Computed values

Formula; Space group; Case; Theory; Remark; Result
the gas-phase reaction Hf(OMe)3(SMe) → Hf(OMe)3 + SMe; -; -; a collision-limit estimate on r²SCAN-D4//PBE0-D3(BJ); not checked against measurements; "upper-bound log10 k(p→∞) at 200 °C, with k in s⁻¹ -20.5; upper-bound log10 k(p→∞) at 300 °C, with k in s⁻¹ -13.5; upper-bound log10 k(p→∞) at 400 °C, with k in s⁻¹ -8.7"
Ag; Fm3̄m, No. 225; substitutional Ga solute on the Ag site at a coherent (111) twin boundary, ΔE = E(site) − E(bulk site); r²SCAN (VASP); not checked against measurements; "segregation energy in a hexagonally stacked layer 0.0 Å from the fault centre -0.019 eV; relative energy of the site with local cubic stacking at a distance of 2.4 Å from the middle of the fault 0.000 eV; relative energy of the site with local cubic stacking at a distance of 4.8 Å from the middle of the fault 0.000 eV"
dissociation of adsorbed Ir(C₂H₄) into adsorbed Ir and adsorbed C₂H₄ on Al/Ir-terminated IrAl(110) precovered with 5.9 AlCl/nm²; -; periodic surface cell of 1.02 square nanometres; rev-vdW-DF2; "this method missed its lab check on clean surfaces' barriers; the layer rearranges into a higher form than its reference, and a lower one may exist; only an estimate, as no saddle converged; the clean surface's value is doubtful"; coverage-induced shift of the transition-state energy from its clean-surface value, both relative to the gas phase -0.89 eV
aqueous oxidation of the Si-Si bond of SiF3-SiH2BH3⁻ (a cluster model of boron-doped silicon) by peracetic acid; -; 3 extra explicit H2O, [etchant] = 1 M, multistep oxidation pathway; ωB97M-V/C-PCM//B3LYP-D4; this method missed its lab check; "complexation free energy at 25 °C (reactant complex minus separated reactants) 28.8 kJ mol⁻¹; free energy of the adduct intermediate relative to the isolated reactants at 25 °C 64.3 kJ mol⁻¹; free energy of the second transition state (Si–O bond forming, Si–Si and O–O bonds breaking, hydrogen transfer) with respect to the isolated reactants at 25 °C 81.4 kJ mol⁻¹; Gibbs free energy of the product complex relative to the separated reactants at 25 °C -498.1 kJ mol⁻¹"
reaction (Cp)* → cyclo[CCHCHCHCH]* + H* on Si-terminated HfSi(210) (axes b < c < a); -; -; harmonic transition-state theory on optB88-vdW//rev-vdW-DF2; the same calculation in rev-vdW-DF2 missed its lab check on barriers; "base-10 logarithm of the forward reaction rate constant in s⁻¹ at 200 °C -1.7; base-10 logarithm of the forward reaction rate constant in s⁻¹ at 300 °C 0.8; base-10 logarithm of the forward reaction rate constant in s⁻¹ at 400 °C 2.6; log10 of the reverse rate coefficient in s⁻¹ per surface site at 300 °C, for unit coverages of the reacting species 1.5"
HfZrO4; Pc; Al on Hf's site next to La on Zr's site, polar orthorhombic phase, Hf and Zr in alternate (001) planes, charge -1, spin 1/2, about C1 symmetry, nucleus: O with 1 Al at 1.87 Å, 1 O at 2.11 Å, 1 Zr at 2.14 Å and 1 La at 2.50 Å, with the most spin; HSE; this charge is never the stable one; "oxygen-17 hyperfine interaction tensor eigenvalue closest to zero 18.8 MHz; oxygen-17 hyperfine interaction tensor eigenvalue with the middle absolute value 20.7 MHz; oxygen-17 hyperfine interaction tensor eigenvalue farthest from zero -217 MHz; core-polarisation term of the isotropic ¹⁷O HFCC 68.1 MHz"
PtAl₂; Fm3̄m, No. 225; vacancy-mediated migration of Rh, substituting for Al, as a complex with a vacant Al site; RPBE on r²SCAN geometries; not checked against measurements; solute–vacancy binding energy (positive = attractive) 0.96 eV
(011̄2) surface of GaF₃ with one extra GaF₃ unit; -; ligand transfer F* + HCl → Cl* + HF, which hands Cl to the added Ga atom (originally bonded to 6 F), in-plane supercell area: 2.01 nm2; transition-state theory on HSE06-D3(BJ)//r²SCAN+rVV10; "r2SCAN+rVV10 missed its lab check on barriers; a barrierless path may exist; a surface atom is also pulled from its site; the saddle may be that of another motion"; "log10 of the rate of passing over the activation barrier in s⁻¹ per available site, gas reactant at 1 Torr, 150 °C -0.2; log10 of the rate of passing over the activation barrier in s⁻¹ per available site, gas reactant at 1 Torr, 250 °C 0.4; log10 of the rate of passing over the activation barrier in s⁻¹ per available site, gas reactant at 1 Torr, 350 °C 0.7; base-10 logarithm of the forward rate constant in s⁻¹ at 150 °C, with the adsorbed state as the initial state 6.4; base-10 logarithm of the forward rate constant in s⁻¹ at 250 °C, with the adsorbed state as the initial state 7.4; base-10 logarithm of the forward rate constant in s⁻¹ at 350 °C, with the adsorbed state as the initial state 8.1"
interstitial H near the interfaces of ZrO₂ over SiO₂ on Si(001); -; interface 2, first SiO₂/ZrO₂ contact, site 2.1 Å inside a-SiO₂, coordinated by 1 O at q = +1, by 1 Zr at q = -1; HISS; "one site in one model; shallow levels aren't counted"; "charge state of lowest formation energy with EF at the silicon valence band edge 1 e; equilibrium defect charge for the Fermi level at EC of Si -1 e"
NiAl; Pm3̄m, No. 221; vacancy-mediated migration of Ir, substituting for Ni, as a complex with a vacant Ni site; r²SCAN; -; "Bader charge of Ir in the lowest-energy configuration -3.86 e; local magnetic moment on Ir in the most stable configuration 0 Bohr magnetons; defect-induced volume change upon relaxation, lowest-energy state 1.8 Å³; closest Ir-Al contact in the lowest-energy structure 2.52 Å; closest Ir-Ni contact in the lowest-energy structure 2.83 Å"
GaAlSb₂; P4̄m2, No. 115; Cr in an interstitial position, chemically ordered alloy, growth conditions giving the lowest formation energy, Δμ(Cr) = -0.13 eV with respect to elemental Cr; r²SCAN+rVV10 with HSE06 band edges; "a lower state may be missing; not converged with the cell's size; not checked against measurements"; defect formation energy at the valence band maximum (q = +2) 1.10 eV
amorphous Ga-Zn-O with Ga:Zn = 1:1; -; "O atom (bonded to 2 Ga and 2 Zn; 2.84 Å from the defect) at an O vacancy (charge 0; the missing O was bonded to 1 Ga and 2 Zn; nearest metals Ga at 1.5 Å, Zn at 1.6 Å, Zn at 1.8 Å, Zn at 2.9 Å and Zn at 3.8 Å)"; HSE06 on r²SCAN geometries; "such values missed their lab check; a learned potential made the glass"; ¹⁷O quadrupole coupling C_Q (eQV_zz/h) 3.06 MHz
Cu2O; Pn-3m; Nb on Cu's site; HSE; this charge state isn't settled; "shortest Nb–O separation, defect charge -1 1.76 Å; off-center distance of the Nb dopant, charge state -1 0.26 Å"
free-standing SnO₂(001) (α-PbO₂-type parent phase, Pbcn, No. 60, thickness of 4 cation layers); -; Miller indices referred to a 4.7 × 5.7 × 5.2 Å cell, clean surface; r²SCAN+rVV10; "not checked against measurements; it may have no barrier to the lower form; only metastable"; "E_rel with respect to the lowest minimum located for this film 46 meV per cation; magnitude of the vacuum-level step across the film 0.00 eV"
o-Hf₀.₅Zr₀.₅O₂(100) on a-SiO₂; -; "Zr atom (bonded to 6 O at 2.03 to 2.29 Å and 1 H at 2.15 Å; bonded to the added H; 1.1 Å into the orthorhombic Hf0.5Zr0.5O2 from the interface) at interstitial H (charge -1; 0.4 Å into the amorphous SiO2 from the interface) in a stack"; PBEsol ΔSCF on HSE06 geometries; "atoms' shifts narrowly missed their lab check; one small model of the interface; the alloy is an ordered stand-in"; "Zr 3d XPS shift relative to the mean line of pristine orthorhombic Hf₀.₅Zr₀.₅O₂ -0.23 eV; Zr 3d core-level shift due to final-state effects, taking as reference the mean line inside the defect-free orthorhombic Hf₀.₅Zr₀.₅O₂ film 0.09 eV"
reaction Al(N(CH3)2)(dmap)* → Al(dmap)* + N(CH3)2* on Al/Cu-terminated η2-CuAl(001) (axes b < c < a); -; dmap: 1-dimethylamino-2-propoxide; optB88-vdW//rev-vdW-DF2; this method puts whole depositions too far uphill; reaction energy at infinite separation of the adsorbed species 0.38 eV
O vacancy near the a-Al₂O₃/monolayer-WSe₂ interface; -; within amorphous Al₂O₃ at 4.1 Å from interface 1, bonded neighbors of site: 4 Al, EF − EV(monolayer WSe₂) = 0, vs. molecular O₂; r²SCAN+rVV10; "one site in one model; not checked against measurements"; "formation energy, charge state +1 5.50 eV; formation energy, charge state 0 7.01 eV"
initially bare Si(100), with buckled dimers (p(2×2)), then modified (added HCl: 0.8 per nm²); -; recoil ejection of H from the surface, kick along the outward normal to the H atom, which has 1 H-Si bond to the surface and lies 0.49 Å below the highest atom, 1.18 nm² cell at 0 K, one trajectory after a recoil of 3.683 eV; r²SCAN molecular dynamics; -; "instantaneous restoring force experienced by H at time 2.14 fs 2.93 eV/Å; instantaneous restoring force experienced by H at time 4.97 fs 2.40 eV/Å; instantaneous restoring force experienced by H at time 9.22 fs 0.78 eV/Å; instantaneous restoring force experienced by H at time 15.28 fs 0.31 eV/Å"
hexagonal GeO₂; -; H in an interstitial position next to Y on the Ge site, C1 geometry, q = 0; PBEsol at r²SCAN's lattice; -; "length of the H–O bond at the defect center in a supercell of 72 lattice sites with single-k-point sampling 1.009 Å; r(H···O) (defect H to nearest acceptor it faces, 72-site cell, 1×1×1 k-mesh) 1.812 Å"
gaseous MoCl2(OH); -; name: dichloro(hydroxo)molybdenum; binary-encounter-Bethe (BEB) theory on G0W0 levels//ωB97X-D3(BJ); not checked against measurements; "total ionization cross section at an incident electron energy of 10 eV 0.126 Å²; total ionization cross section at an incident electron energy of 12 eV 0.516 Å²; total ionization cross section at an incident electron energy of 15 eV 2.43 Å²; total ionization cross section at an incident electron energy of 20 eV 5.78 Å²; total ionization cross section at an incident electron energy of 30 eV 10.1 Å²; total ionization cross section at an incident electron energy of 50 eV 13.4 Å²"
Ta2AlC; P63/mmc; Rh migration by the interstitial mechanism; optB86b-vdW on r²SCAN geometries; not checked against measurements; "Em in the (001) plane 0.56 eV; upper limit on the migration energy for diffusion in all three dimensions 9.29 eV; solution energy at the highest saddle point, relative to bulk Rh 0.87 eV"
tetragonal SrTiO₃; -; Ag on the Ti site, total magnetic moment 0 μB for q = +1 and 1 μB for q = 0; HISS; "the same atoms are lower as another defect; one charge is never the lowest (negative U); depends on the cell's size; may include a distortion of the host itself; such values missed their lab check"; "classical (Franck-Condon) emission energy for radiative electron capture at charge +1 1.57 eV; vertical optical ionization energy, electron to the conduction band, initial charge state 0 3.99 eV; vertical emission energy for radiative hole capture at charge state 0 0.07 eV; vertical photoionisation energy for hole release from charge state +1 2.48 eV"
V_N–H complex near the Si₃N₄/polar GaN interface; -; a-Si₃N₄/GaN(0001) Ga-face, interface 1, 1.5 Å into the a-Si₃N₄; TASK; "one site in one model; shallow levels aren't counted; the passivant doesn't stay bonded at the defect; the defect moves or rebonds away from this site"; "thermodynamically stable charge state for EF at the GaN valence band maximum 2 e; stable charge state at the CBM of GaN 0.00 e"
orthorhombic (Pca2_1) Hf₀.₅Zr₀.₅O₂(111) ferroelectric capacitor with Ru(0001) electrodes at zero bias; -; 6 cation planes thick, ordered alloy, hcp Ru strained to fit the film, abrupt single-domain model, polarization counted from cubic fluorite, with Sc in place of all the outermost cations and 1/2 O removed for each outermost cation at its top interface; LDA on r²SCAN+rVV10 geometries; "not checked against measurements; such voltages were far off in lab checks, mostly with the wrong sign"; built-in potential difference at zero D field (electron SBH, top minus bottom) 0.24 V
amorphous InGaZnO4 of low density (5.24 g/cm³); -; "O atom (bonded to 1 In, 1 Ga and 2 Zn; 3.43 Å from the defect) at interstitial H (charge +1; as a hydroxyl; nearest metals Ga at 2.4 Å, In at 2.6 Å, Zn at 2.7 Å, Ga at 2.9 Å and Zn at 3.4 Å)"; HSE06 on r²SCAN geometries; "such values missed their lab check; a learned potential made the glass"; ¹⁷O quadrupole coupling C_Q (eQV_zz/h) -3.51 MHz
TiN(100) with 3 F substituted for each N at 8.4 per nm², from the bare surface; -; recoil ejection of F from the surface, single trajectory, topmost F bonded to 1 surface Ti atom and given 7.522 eV of kinetic energy along the outward normal, 0.71 nm² supercell, T = 0 K; r²SCAN molecular dynamics; the fragment may still share charge with the slab where its flight was stopped; "normal translational energy En of F at time 6.35 fs 6.26 eV; normal translational energy En of F at time 13.54 fs 4.59 eV; normal translational energy En of F at time 20.4 fs 3.52 eV; normal translational energy En of F at time 29.74 fs 2.68 eV; normal translational energy En of F at time 40.13 fs 2.20 eV; normal translational energy En of F at time 51.31 fs 1.91 eV"
Zr(cyclo[C(CH2)CHCHCHCH])(MeCp) adsorbed on Al-terminated D023-ZrAl3(110); -; -; rev-vdW-DF2; -; "closest Zr(ads)–Al(surf) contact 3.08 Å; shortest bond from adsorbate Zr to surface Zr 3.26 Å; closest C(ads)–Al(surf) contact 2.04 Å; longest intra-adsorbate C-C bond length 1.50 Å; max. Zr-C bond length (adsorbate) 2.75 Å"
gas-phase ligand-exchange reaction RuOF₄ + SiH₂Cl₂ → RuOClF₃ + SiH₂ClF; -; -; ωB97M-V//ωB97X-D3(BJ); "not checked against measurements; DFT didn't confirm the whole path; a lower saddle may exist"; H(TS) − ΣH(isolated starting reactants) at 298 K for step 2 of 2 on the singlet path 22.4 kJ mol⁻¹
gaseous CF3SF5; -; name: trifluoromethylsulfur pentafluoride; G0W0@ωB97X-D3(BJ)//ωB97X-D3(BJ); -; EB of occupied level 7 (numbered from the HOMO, degenerate levels grouped) 19.4 eV
RuTi; Pm3̄m, No. 221; one O atom captured by the Ru monovacancy, O coordination: 1 Ru + 4 Ti, incl. E_f(V_Ru) vs. elemental Ru, O source: H₂O, H₂ released; PBEsol on rescaled r²SCAN geometries; not checked against measurements; "solution energy without ZPE correction 1.27 eV; heat of solution with the ZPE correction calculated in r2SCAN 1.06 eV"
zinc-blende GaAs; F4̄3m, No. 216; Si on the Ga site next to Mg on the Ga site, ground-state configuration in each charge state; HSE; -; "P_min (q = 0), lowest principal value of the elastic dipole tensor Pij (P > 0 for expansion) 1.0 eV; second-largest principal component of the elastic dipole tensor for charge state 0 (positive if the defect expands the lattice) 1.4 eV; highest principal component of the elastic dipole tensor, P_max (charge state 0, positive for expansion of the host) 1.8 eV"
MgZnO2 (Pmc21) with Ce on 6.25% of the Mg sites (1.3×10²¹ cm⁻³); -; ordered alloy, periodic array of neutral dopants, at the undoped r2SCAN lattice, no spin-orbit coupling; r²SCAN; "not checked against measurements; dopant states pin the Fermi level, so the carrier count is an estimate"; electron–dopant coupling strength (RMS matrix element × cell volume, Δk = 0.74 Å⁻¹, 1.26 eV from the CB edge) 50 eV Å³